Crystal; Case; Theory; Height of Nb above the clean surface's top atoms [Å]; Displacement of Nb from the lattice site [Å]; Distance from Nb to the nearest Si [Å]; Bader charge of Nb [e]; Largest displacement of a host atom [Å]
one niobium atom incorporated on the cobalt sublattice of CoSi2 at 1.9 Å below the Co/Si-terminated (110) face; Nb moves off-site on relaxation; rev-vdW-DF2; -0.87; 1.06; 2.60; 0.81; 1.11